{"compound": "loss of H⁺ and H2O from [CuF(H2O)5]⁺ to give [CuF(OH)(H2O)3] in water", "method": "r²SCAN-D4/SMD//B3LYP-D4 with no outer waters and a literature proton hydration energy", "remark": "the same calculation in ωB97M-V/SMD missed its lab check; the method's mean absolute error on like measurements is 4.0 log units", "pKa at 25 °C": 6.4}
{"compound": "the aqueous equilibrium H2CO3 ⇌ HCO3⁻ + H⁺", "system": "ligand, in any protonation state: carbonate", "method": "DLPNO-CCSD(T)/CBS//B3LYP-D4 plus ωB97M-V/SMD solvation with no outer waters and a literature proton hydration energy", "remark": "the same calculation in ωB97M-V/SMD missed its lab check; the method's mean absolute error on like measurements is 3.2 log units", "pKa at 25 °C": 4.2}
{"compound": "[Co(OH)2(H2O)4] = [Co(OH)3(H2O)2]⁻ + H2O + H⁺ in water", "method": "ωB97M-V/SMD//B3LYP-D4 with 12 explicit outer waters", "remark": "this method missed its lab check; the method's mean absolute error on like measurements is 1.6 log units", "pKa at 25 °C": 11.8, "standard Gibbs energy of reaction at 25 °C [kJ/mol]": 67.2}
{"compound": "the aqueous equilibrium H3NSO3 ⇌ H2NSO3⁻ + H⁺", "system": "ligand, in any protonation state: sulfamate", "method": "PBE0-D3(BJ)/SMD//B3LYP-D4 with no outer waters and a literature proton hydration energy", "remark": "the same calculation in ωB97M-V/SMD missed its lab check; the method's mean absolute error on like measurements is 3.8 log units", "pKa at 25 °C": 1.5}
{"compound": "aqueous equilibrium [CuF3(H2O)3]⁻ ⇌ [CuF3(OH)(H2O)]²⁻ + H2O + H⁺", "method": "r²SCAN-D4/SMD//B3LYP-D4 with 12 explicit outer waters", "remark": "the same calculation in ωB97M-V/SMD missed its lab check; the method's mean absolute error on like measurements is 2.6 log units", "pKa at 25 °C": 7.0}
{"compound": "aqueous deprotonation reaction [Ga(C2H6O7P2)(H2O)4]⁺ → [Ga(C2H6O7P2)(OH)(H2O)3] + H⁺", "system": "ligand, in any protonation state: 1-hydroxyethane-1,1-diphosphonate", "method": "ωB97M-V/SMD//B3LYP-D4 with no outer waters and a literature proton hydration energy", "remark": "this method missed its lab check; the method's mean absolute error on like measurements is 4.1 log units", "pKa at 25 °C": 0.5, "standard Gibbs energy of reaction at 25 °C [kJ/mol]": 2.9}
{"compound": "[Ga(C2H6O7P2)(OH)(H2O)3] = [Ga(C2H5O7P2)(OH)(H2O)2]⁻ + H2O + H⁺ in water", "system": "ligand, in any protonation state: 1-hydroxyethane-1,1-diphosphonate", "method": "ωB97M-V/SMD//B3LYP-D4 with 12 explicit outer waters", "remark": "this method missed its lab check; the method's mean absolute error on like measurements is 1.6 log units", "pKa at 25 °C": 6.2, "standard Gibbs energy of reaction at 25 °C [kJ/mol]": 35.6}
{"compound": "aqueous deprotonation reaction [Pt(OH)(H2O)3]⁺ → [Pt(OH)2(H2O)2] + H⁺", "method": "ωB97M-V/SMD//B3LYP-D4 with no outer waters and a literature proton hydration energy", "remark": "this method missed its lab check; the method's mean absolute error on like measurements is 4.1 log units", "pKa at 25 °C": 1.3, "standard Gibbs energy of reaction at 25 °C [kJ/mol]": 7.7}
{"compound": "dissociation of aqueous [MoO2(C4H5O6)(OH)(H2O)] into H⁺ and [MoO2(C4H4O6)(OH)(H2O)]⁻", "system": "ligand, in any protonation state: L-tartrate", "method": "LC-ωPBE-D3(BJ)/SMD//B3LYP-D4 with no outer waters and a literature proton hydration energy", "remark": "the same calculation in ωB97M-V/SMD missed its lab check; the method's mean absolute error on like measurements is 4.1 log units", "pKa at 25 °C": -0.3}
{"compound": "aqueous protolytic equilibrium [Co(NH2OH)(H2O)5]²⁺ ⇄ [Co(NH2OH)(OH)(H2O)4]⁺ + H⁺", "system": "ligand, in any protonation state: hydroxylamine", "method": "r²SCAN-D4/SMD//B3LYP-D4 with 12 explicit outer waters", "remark": "the same calculation in ωB97M-V/SMD missed its lab check; the method's mean absolute error on like measurements is 2.6 log units", "pKa at 25 °C": 5.3}
{"compound": "the aqueous equilibrium [Ga(C4H5O6)(H2O)5]²⁺ ⇌ [Ga(C4H4O6)(H2O)4]⁺ + H2O + H⁺", "system": "ligand, in any protonation state: L-tartrate", "method": "r²SCAN-D4/SMD//B3LYP-D4 with no outer waters and a literature proton hydration energy", "remark": "the same calculation in ωB97M-V/SMD missed its lab check; the method's mean absolute error on like measurements is 4.0 log units", "pKa at 25 °C": -4.8}
{"compound": "Si(C2H3O2)2(OH)2(aq) + H2O = Si(C2H3O2)2(OH)3⁻ + H⁺", "system": "ligand, in any protonation state: acetate", "method": "LC-ωPBE-D3(BJ)/SMD//B3LYP-D4 with no outer waters and a literature proton hydration energy", "remark": "the same calculation in ωB97M-V/SMD missed its lab check; the method's mean absolute error on like measurements is 4.1 log units", "pKa at 25 °C": 4.4}
{"compound": "the aqueous equilibrium [CeF(H2O)7]³⁺ ⇌ [CeF(OH)(H2O)6]²⁺ + H⁺", "method": "LC-ωPBE-D3(BJ)/SMD//B3LYP-D4 with no outer waters and a literature proton hydration energy", "remark": "the same calculation in ωB97M-V/SMD missed its lab check; the method's mean absolute error on like measurements is 4.1 log units", "pKa at 25 °C": -5.2}
{"compound": "dissociation of aqueous [CrO2F(OH)] into H⁺ and [CrO3F]⁻", "method": "PBE0-D3(BJ)/SMD//B3LYP-D4 with no outer waters and a literature proton hydration energy", "remark": "the same calculation in ωB97M-V/SMD missed its lab check; the method's mean absolute error on like measurements is 4.1 log units", "pKa at 25 °C": -6.8}
{"compound": "reaction [VO2(H2O)4]⁺ ⇌ [VO(OH)3] + 2 H2O + H⁺ in aqueous solution", "method": "ωB97M-V/C-PCM//B3LYP-D4 with no outer waters and a literature proton hydration energy", "remark": "the same calculation in ωB97M-V/SMD missed its lab check", "pKa at 25 °C": -13.6}
{"compound": "aqueous equilibrium [Ce(H2PO4)(H2O)7]²⁺ + H2O ⇌ [Ce(HPO4)(H2O)8]⁺ + H⁺", "system": "ligand, in any protonation state: phosphate", "method": "PBE0-D3(BJ)/SMD//B3LYP-D4 with no outer waters and a literature proton hydration energy", "remark": "the same calculation in ωB97M-V/SMD missed its lab check; the method's mean absolute error on like measurements is 4.1 log units", "pKa at 25 °C": 5.3}